DFT (r2SCAN) predicts that GeHMnNd [P4/nmm, no. 129] has a net magnetisation without the 4f contribution of 0.00 μB per formula unit.
r2SCAN+rVV10 predicts that CsSiTe3 [Cc, no. 9] has a K0 of 14 GPa.
r2SCAN+U gives O10P2SrV2 [Fdd2, no. 43] a magnetic moment of 0.1 μB per atom.
DFT (r2SCAN) gives AlHfPt2Sr [I-4m2, no. 119] a dNN(Hf–Pt) of 2.65 Å, a dNN(Pt–Al) of 2.65 Å and a dNN(Sr–Pt) of 3.33 Å.
DFT (r2SCAN) gives NiPPd [P-62m, no. 189] a K0 of 188 GPa.
r2SCAN+rVV10 predicts that AuBaSr [I4mm, no. 107] has an abs. cross section per particle volume (small sphere in water, 400–700 nm) of 45 μm²/μm³ and an abs. cross section per particle volume (small sphere in water, 700–1350 nm) of 6.8 μm²/μm³.
r2SCAN+rVV10 gives Rb2ThS3 [C2/m] an electron band mass of 0.99 m₀.
r2SCAN+rVV10 predicts that Ba8RuAg2 [C2/m] has a Bader volume averaged over Ba sites of 50.3 Å³, a Bader volume averaged over Ru sites of 40.6 Å³ and a Bader volume averaged over Ag sites of 44.6 Å³.
r2SCAN+U predicts that NiCr2V3(PO4)6 [P1] has a P 3p orbital occupancy per atom of 1.0, a centroid of the occupied P 3p PDOS (E_VBM = 0) of -6.90 eV, an O 2p orbital occupancy per atom of 5.0 and a centroid of the occupied O 2p PDOS (E_VBM = 0) of -4.74 eV.
DFT (r2SCAN) predicts that AuBa3Ca [Pm-3m, no. 221] has an EFG tensor eigenvalue Vzz for Ba of -6.77 ×10²¹ V/m², a η of the EFG at Ba of 0.00, a Ba quadrupolar coupling constant CQ (absolute value) of 38.6 MHz, a highest ν_NQR(Ba) of 19.3 MHz, an EFG tensor eigenvalue Vzz for Ca of 0.00 ×10²¹ V/m² and an EFG tensor eigenvalue Vzz for Au of 0.00 ×10²¹ V/m².
DFT (r2SCAN) gives Gd2Ir2LaMg3Pt [Amm2, no. 38] a Gd quadrupolar coupling constant CQ (absolute value) of 167 MHz and a highest ν_NQR(Gd) of 94.7 MHz.
DFT (r2SCAN) gives NiZn2Zr6 [P-62m, no. 189] an ε′(633 nm) of 0.86 and an imaginary relative permittivity (2nk) at 633 nm of 26.
DFT (r2SCAN) predicts that Co4Fe3Mn [Im-3m, no. 229] has a m(Mn) of 3.30 Bohr magnetons, a m(Fe) of 3.05 Bohr magnetons and a m(Co) of 1.84 Bohr magnetons.
DFT (r2SCAN) gives Ga2Sr3Zn3 [Cmcm, no. 63] an interband imaginary permittivity ε″ at 3 eV of 10 and an interband imaginary permittivity ε″ at 5 eV of 3.8.
r2SCAN+U+rVV10 predicts that CaAg2MnBr6 [R-3] has a magnetic moment of 0.0 μB per atom.
DFT (r2SCAN) gives Al5Au7Y [Imm2, no. 44] a CIELAB lightness L* of 85, a CIE a* of -1, a CIELAB b* (+ yellow, − blue) of 4 and a CIE 1976 a,b chroma of 4.
r2SCAN+rVV10 gives AtRb3Sb [C2/m, no. 12] a Bader volume averaged over Rb sites of 30.9 Å³, a Bader volume averaged over Sb sites of 58.9 Å³ and a Bader volume averaged over At sites of 69.2 Å³.
r2SCAN+U gives F6InNiTl2 [Fm-3m, no. 225] a dNN(Ni–F) of 2.02 Å, a dNN(In–F) of 2.26 Å and a dNN(Tl–F) of 3.03 Å.
DFT (r2SCAN) predicts that antimony-121 Mössbauer spectra of Ru2SbZn [Fm-3m, no. 225] has an isomer shift at Sb nuclei (InSb standard) of 3.68 mm/s and a Mössbauer quadrupole coupling of antimony of 0.00 mm/s.
DFT (r2SCAN) gives B2GaIr5Zn2 [P4/mbm, no. 127] a (ρλ)_max (worst transport axis) of 25.9 ×10⁻¹⁶ Ω m².
r2SCAN+rVV10 predicts that BaBe2Cl8Sn [R-3, no. 148] has an electron DOS effective mass of 4.3 m₀, an effective density of states for electrons at T = 300 K of 2.2e+20 per cm³, an energy of the next conduction band above the lowest one of 0.00 eV, a hole effective mass of 3.3 m₀, a density of states effective mass of holes of 8.8 m₀ and a Nv at 300 K of 6.6e+20 per cm³.
r2SCAN+U predicts that CrTiAsO6 [P-31c] has an electron DOS effective mass of 9.6 m₀, an effective density of states for electrons at T = 300 K of 7.4e+20 per cm³, a gap to the next-higher conduction band in the same spin channel of 0.00 eV, a hole effective mass of 5.7 m₀, a density of states effective mass of holes of 9.4 m₀ and a Nv at 300 K of 7.2e+20 per cm³.
DFT (r2SCAN) gives Pd2Sn4Sr3 [C2/m, no. 12] a second-order elastic constant C46 of -0.9 GPa.
DFT (r2SCAN) predicts that AsC2Mn4Zn [P-6m2, no. 187] has a (ρλ)_max (worst transport axis) of 188 ×10⁻¹⁶ Ω m².
DFT (r2SCAN) predicts that F7PbTa [P21/m, no. 11] has a second-order elastic constant C46 of -3.9 GPa.
r2SCAN+rVV10 gives CaInLa2N [P4/mmm, no. 123] a density of electronic states at εF of 0.29 per eV per atom.
hybrid DFT (HSE06) predicts that CaCuO3Sr [Imm2, no. 44] has a calculated bandgap of 3.2 eV.
hybrid DFT (HSE06) predicts that FeIrO8Sr4 [Cmmm, no. 65] has a max. abs. magnetic moment per Fe atom (within atomic spheres) of 3.99 Bohr magnetons, a max. abs. magnetic moment per Ir atom (within atomic spheres) of 0.94 Bohr magnetons and a max. abs. magnetic moment per O atom (within atomic spheres) of 0.19 Bohr magnetons.
DFT (r2SCAN) gives Ni6SiZn5 [Immm, no. 71] a second-order elastic constant C11 of 260 GPa, a second-order elastic constant C12 of 149 GPa, a second-order elastic constant C13 of 114 GPa, a second-order elastic constant C22 of 214 GPa, a second-order elastic constant C23 of 163 GPa and a second-order elastic constant C33 of 254 GPa.
r2SCAN+rVV10 predicts that Br9Cs3PbSr2 [P-3m1, no. 164] has an electron DOS effective mass of 0.76 m₀, an effective density of states for electrons at T = 300 K of 1.6e+19 per cm³, an energy of the next conduction band above the lowest one of 0.18 eV, a hole effective mass of 5.2 m₀, a density of states effective mass of holes of 7.6 m₀ and a Nv at 300 K of 5.2e+20 per cm³.
DFT (r2SCAN) predicts that GdMg [P4/mmm, no. 123] has a maximum spin moment within an atomic sphere of 7.53 Bohr magnetons.
GW (G0W0@r2SCAN) gives columbite-type magnesium metavanadate [Pbcn, no. 60] a calculated lowest direct bandgap of 3.69 eV, a Z factor at the valence band edge of 0.72 and a quasi-particle pole strength at the conduction band bottom of 0.71.